BaGe₂Ni (R-3m) by r2SCAN => lattice constant a 4.082 Å, lattice constant c 18.32 Å, density 6.433 g/cm³, mean distance to the nearest neighbour 2.677 Å, shortest distance between two atoms 2.465 Å
Ag₈In₃Sr₃ (C2/m) by r2SCAN => lattice constant a 15.00 Å, lattice constant b 9.906 Å, lattice constant c 4.764 Å
Cs₃F₆Rh (R-3), point defect Ba_Cs (site 1 of 2), 1 in 9 by PBEsol => lattice constant a 6.543 Å, lattice constant c 16.52 Å, mean distance from the doped site to its 6 nearest neighbours 2.498 Å, change in volume per atom -1.846 %
Bi₄O₁₁Ta₂ (P-1), point defect Hf_Ta (site 1 of 2), 1 in 4 by HSE06 => lattice constant a 6.631 Å, lattice constant b 7.666 Å, lattice constant c 9.945 Å, mean distance from the doped site to its 6 nearest neighbours 2.083 Å, change in volume per atom -0.486 %
AlCsTe₂ (I4/mcm), point defect Mg_Al, 1 in 8 by r2SCAN => lattice constant a 9.186 Å, lattice constant c 7.239 Å, mean distance from the doped site to its 4 nearest neighbours 2.825 Å, change in volume per atom 0.352 %
Al₃GaIn₂Sb₆ (P1) by r2SCAN => lattice constant a 6.295 Å, lattice constant b 7.698 Å, lattice constant c 8.889 Å
orthorhombic potassium metaniobate, point defect S_O (5-fold site), 16.7% S by r2SCAN => lattice constant a 4.381 Å, lattice constant b 5.769 Å, lattice constant c 5.889 Å, mean distance from the doped site to its 2 nearest neighbours 2.432 Å, change in volume per atom 14.36 %
DyTiGe, (001) film, about 8 Å thick by PBEsol => lattice constant a 4.013 Å, mean distance to the nearest neighbour 2.791 Å, height between the outermost atoms 5.196 Å
Al₁₆Co₇Ti₆ (Fm-3m) by PBEsol => lattice constant a 11.66 Å
aluminium antimonide (AlSb) (F-43m), point defect Na_Al, 1 in 16 by r2SCAN => lattice constant a 6.213 Å, mean distance from the doped site to its 4 nearest neighbours 2.921 Å, change in volume per atom 1.747 %
AgCo₉Cu₂ (C2/m), point defect Pt_Cu, 1 in 8 by r2SCAN => lattice constant a 5.115 Å, lattice constant b 5.118 Å, lattice constant c 10.98 Å, mean distance from the doped site to its 12 nearest neighbours 2.573 Å, change in volume per atom 0.414 %
FeIr2Zn (P4/mmm), Pt substituting for Ir, 1 in 16 by PBEsol => lattice constant a 2.723 Å, lattice constant c 7.096 Å, mean distance from the doped site to its 12 nearest neighbours 2.673 Å, change in volume per atom 0.393 %
AgAlSiTe4 (I-4) by r2SCAN => lattice constant a 6.165 Å, lattice constant c 11.46 Å
K2Na2SeTe (P4mm) by PBEsol => lattice constant a 4.831 Å, lattice constant c 7.990 Å, density 2.946 g/cm³, mean distance to the nearest neighbour 3.108 Å, mean distance from K to its 9 nearest neighbours 3.611 Å
CoGa₃Sc (Pm-3m), point defect Si_Ga (14-fold site), 1 in 18 by r2SCAN => lattice constant a 6.063 Å, mean distance from the doped site to its 14 nearest neighbours 2.985 Å, change in volume per atom -0.534 %
As₆Sc₅Ti (C2/m) by r2SCAN => lattice constant a 6.634 Å, lattice constant b 11.49 Å, lattice constant c 6.635 Å, density 5.032 g/cm³, mean distance to the nearest neighbour 2.673 Å, β of the conventional cell 109.5 °
Co₂RhSc₃ (P4/mmm) by PBEsol => lattice constant a 3.117 Å, lattice constant c 9.319 Å, density 6.524 g/cm³, mean distance to the nearest neighbour 2.683 Å, shortest distance between two atoms 2.669 Å
Al₃CuSi₂Y₃ (P31m), point defect Cd_Al, 1 in 9 by r2SCAN => lattice constant a 6.931 Å, lattice constant c 4.186 Å, mean distance from the doped site to its 6 nearest neighbours 2.801 Å, change in volume per atom 0.929 %
Cu₃PSSe₃ (Cm), point defect Cl_Se (site 1 of 2), 1 in 12 by r2SCAN => lattice constant a 7.778 Å, lattice constant b 7.627 Å, lattice constant c 6.495 Å, mean distance from the doped site to its 4 nearest neighbours 2.522 Å, change in volume per atom 0.854 %
CuNiO₂, (100)-oriented slab, about 7 Å thick (on the ordered crystal's own axes) by PBEsol => lattice constant a 2.813 Å, lattice constant b 5.471 Å, mean distance to the nearest neighbour 1.976 Å, height between the outermost atoms 5.465 Å
AgAtCa₂O₆ (R3) by r2SCAN => lattice constant a 5.785 Å, lattice constant c 14.87 Å
BiNiTe (Pmn2₁) by r2SCAN => lattice constant a 3.999 Å, lattice constant b 5.425 Å, lattice constant c 6.454 Å, density 9.376 g/cm³, mean distance to the nearest neighbour 2.610 Å, shortest distance between two atoms 2.573 Å
cadmium(II) selenide (CdSe) (Fm-3m), point defect Hf_Cd, 6.25% Hf by r2SCAN => lattice constant a 5.699 Å, mean distance from the doped site to its 6 nearest neighbours 2.707 Å, change in volume per atom 0.736 %
Ta2GaC MAX phase (P63/mmc), Lu substituting for Ta, 1 in 16 by r2SCAN => lattice constant a 3.122 Å, lattice constant c 13.61 Å, mean distance from the doped site to its 3 nearest neighbours 2.313 Å, change in volume per atom 1.335 %